DFT results

formula & symmetry & functional & remark & net magnetic moment μ [μB per atom] \\
\hline
tetragonal Mn2NiAl & P4/mmm & DFT-PBE & - & 0.00 \\
orthorhombic MgSeO3·H2O & Pmn2_1 & r2SCAN+rVV10 & - & 0.00 \\
trigonal Sn2P2S6 & P-31c & r2SCAN+rVV10 & - & 0.00 \\
RbAg2NbS4 & P-1 & DFT-r2SCAN & - & 0.00 \\
trigonal LaTa3O9 & P-3m1 & DFT-r2SCAN & - & 0.00 \\
cubic K2NiF6 & Fm-3m & DFT-r2SCAN & - & 0.00 \\
rhombohedral Li2MgPd3In2 & R3m & r2SCAN+rVV10 & - & 0.00 \\
monoclinic LaSe2 & P2_1/c & DFT-r2SCAN & - & 0.00 \\
monoclinic Ca4MgO5 & C2/m & DFT-r2SCAN & - & 0.00 \\
orthorhombic Ca2HgSb2 & Cmc2_1 & DFT-HSE06 & - & 0.00 \\
orthorhombic LuThPt2 & Pnma & DFT-r2SCAN & - & 0.00 \\
rhombohedral MnTcO3 & R-3 & DFT-r2SCAN & - & 0.40 \\
tetragonal BaPbV2O6 & I4mm & DFT-r2SCAN & - & 0.00 \\
ThSb2 & P4/nmm & DFT-PBE & - & 0.00 \\
trigonal FeInIrO6 & P3 & r2SCAN+U & the magnetic order is undecided & 0.00 \\
monoclinic LiV3O6 & C2 & DFT-r2SCAN & - & 0.40 \\
hexagonal Cs2NaBi3 & P6_3/mmc & r2SCAN+rVV10 & - & 0.00 \\
orthorhombic BaFeSi4O10 & P2_12_12 & r2SCAN+U & the magnetic order is undecided & 0.25 \\
tetragonal Ti8CoNi9Sn8 & P-42m & DFT-r2SCAN & - & 0.00 \\
monoclinic AgIrF7 & C2/m & DFT-r2SCAN & the magnetic order is undecided & 0.22 \\
tetragonal CsLuO2 & I-42d & DFT-r2SCAN & - & 0.00 \\
triclinic Li11Mn2Rh7O20 & P-1 & r2SCAN+U & the magnetic order is undecided & 0.00 \\
orthorhombic ZnMoTeO6 & P2_12_12 & r2SCAN+rVV10 & - & 0.00 \\
ScMg3 & Pm-3m & DFT (LDA) & - & 0.00 \\